Calculated properties

O vacancy with added 2 F near the interface of SiO2 on the polar faces of 4H-SiC, 0.7 Å inside the amorphous SiO2 layer from interface 2, which it forms with the C face ((000-1)) of 4H-SiC by HSE06 (remark: one site in one model; not checked against measurements) → binding energy (positive if bound) relative to 2 separate atoms of interstitial F 7.3 Å into the 4H-SiC (Fermi level at the VBM of 4H-SiC) 7.99 eV, binding energy (positive if bound) relative to 2 separate atoms of interstitial F 7.3 Å into the 4H-SiC (Fermi level at mid-gap of 4H-SiC) 9.25 eV